clean surface of InGaZnO$_4$ in the amorphous phase, Si atom (in Cl3Si; bonded to 3 Cl, and to O of the surface) of reacted SiCl4 (split into Cl3Si (on O and Zn) and Cl (on Ga)), at a coverage of 0.86/nm²; HSE06 ΔSCF on r2SCAN+rVV10 geometries (remark: not checked against measurements; one small patch, and a learned potential made the glass; other products may be lower); Si 2p3/2 BE shift from Si with 4 bonded Cl neighbors in SiCl$_4$ vapor: -0.97 eV
the reaction AlCl2F* → AlCl2* + F* on Al/Ni-terminated NiAl(110); harmonic transition-state theory on r2SCAN+rVV10//rev-vdW-DF2 (remark: the same calculation in rev-vdW-DF2 missed its lab check on barriers); log₁₀ of the forward rate constant k$_f$ (s⁻¹) at 200 °C: 5.3; log₁₀ of the forward rate constant k$_f$ (s⁻¹) at 300 °C: 6.7; log₁₀ of the forward rate constant k$_f$ (s⁻¹) at 400 °C: 7.7; base-10 logarithm of the per-site reverse rate constant in s⁻¹ at 300 °C and unit coverages: 12.0; log10 of the probability of reaction per surface impingement from the gas at 300 °C: 0.0
hydroxylated α-quartz SiO$_2$(0001) with 9.7 geminal silanols per nm², after adsorption of 4.2 HF per nm², removal of one surface atom as SiF4(g), periodic surface cell, 1.44 nm² in area; rev-vdW-DF2//r2SCAN+rVV10 (remark: not checked against measurements; a rebuilt layer, which a real surface needn't reach; an upper bound); E$_{rem}$, lowest value among the sites found, any ligands sourced from the surface: 3.16 eV
fluorinated m-HfO$_2$(001) with 7.6 bridging F/nm², Cl atom (bonded to Mo) of intact adsorbed MoO2Cl2, at a coverage of 0.95/nm²; PBEsol ΔSCF on r2SCAN+rVV10 geometries (remark: its lab check passed, but had no case like this; one of several forms of this termination; the surface is metastable, as it has a lower form; partly dissociated, with a bond stretched by over 18%); E$_B$(Cl 2p3/2) (adsorbate-free surface E$_{vac}$ = 0, calibrated to one experimental line): 204.95 eV
amorphous Al$_2$O$_3$ with 7.2×10¹⁴ OH/cm², reaction O-H* + MoOCl4 → O-MoOCl3* + HCl at a full inhibitor layer of ethanol (bound by EtOH + OH* → C2H5O* + H2O; 5.4 per nm²), 1.11 nm² supercell, gas pressure 10 Pa; transition-state theory on r2SCAN+rVV10 (remark: not checked against measurements; an unconfirmed saddle; one patch of a glass that a learned potential made; the separated products may be too high; the slab has a lower form; with estimated vibrations); log10 of the net rate per site in s⁻¹ at 250 °C, for this reaction in the absence of competing ones: 0.8; log10 of the net rate per site in s⁻¹ at 400 °C, for this reaction in the absence of competing ones: 0.7; log10 of the net rate per site in s⁻¹ at 550 °C, for this reaction in the absence of competing ones: 0.6
wurtzite ZnO (P6$_3$mc), Pt on the Zn site, chemical potentials referenced to the elemental phases; rev-vdW-DF2 with HSE06 band edges (remark: not checked against measurements); E$_{form}$ (E$_F$ at midgap): 4.69 eV; q minimizing the formation energy E$_f$(q) at E$_F$ = E$_g$/2 above the VBM: 1 e
S on Hf's site in free-standing monolayer 1T-HfS2; r2SCAN+rVV10 (remark: such values missed their lab check); (0/2+) CTL above the VBM: -0.51 eV; (0/2+) CTL below the CBM: 2.13 eV; CTL (+2/0) w.r.t. vacuum: -7.21 eV; (2−/0) CTL above the VBM: 1.56 eV; (2−/0) CTL below the CBM: 0.06 eV; CTL (0/-2) w.r.t. vacuum: -5.15 eV
β-Si$_3$N$_4$, Cr on the Si site, charge -1, spin 3/2, about Cs symmetry, nucleus: Si with 4 N at 1.66 to 1.74 Å, 2.97 Å from the atom with the most spin, mean of 2 alike; hybrid DFT (HSE06); atomic spin population (Voronoi partitioning): 0.020 electrons; N$_s$↑ − N$_s$↓ in the atom's PAW sphere: 0.002 electrons; p contribution to the site's PAW-sphere spin magnetisation: 0.005 electrons; integrated d spin density inside the atomic PAW sphere: 0.006 electrons